Calculated properties

SiO2 on Si0.75Ge0.25(110) strained to the silicon lattice, Si dangling bond (backed by three Si, a centre of the Pb family) near the interface, 0.7 Å into the Si0.75Ge0.25 from interface 2, total charge 0, reaction: Si• + HF → Si-F + H; HISS (remark: one path at one site in one model; the released atom ends up bonded, not free; not checked against measurements); energy of the initial state with respect to the neutral dangling bond plus free HF: 0.41 eV; ETS relative to neutral DB + HF(g): 1.57 eV; final-state energy relative to the isolated neutral dangling bond and gas-phase HF: 0.29 eV
threefold-coordinated Si with back bonds to one Ge, one O and one Si near the interface of HfO2/SiO2 on Si-strained Si0.5Ge0.5(001), 0.4 Å into the Si0.5Ge0.5 from interface 4, the lower (001) face of Si0.5Ge0.5 against SiO2, total charge 0, reaction: among the atoms of Si• + HF, a step that breaks Hf-F and forms Si-F; DFT-r2SCAN (remark: one path at one site in one model; the reactants have a lower arrangement; not checked against measurements); energy of the initial state with respect to the neutral dangling bond plus free HF: -1.99 eV
a Ga dangling bond (backed by two Sb and one O) near the interface of Al2O3 on Ga-terminated GaSb(001), 0.2 Å into the GaSb from interface 1, the upper cation-terminated (001) face of GaSb against Al2O3, total charge 0, reaction: Ga• + HF → Ga-F + H; RPBE (remark: one path at one site in one model; the released atom ends up bonded, not free; an end point may not be fully relaxed; the path dips below its start; the reactants have a lower arrangement; not checked against measurements); energy of the initial state with respect to the neutral dangling bond plus free HF: 0.41 eV
a Si dangling bond (backed by two Si and one O) near the interface of HfO2 on Si(001), 0.6 Å into the Si from interface 2, the lower (001) face of Si against HfO2, total charge 0, reaction: among the atoms of Si• + HF, a step that breaks Hf-F and O-Hf and forms Si-F; RPBE (remark: one path at one site in one model; the reactants have a lower arrangement; not checked against measurements); energy of the initial state with respect to the neutral dangling bond plus free HF: -0.02 eV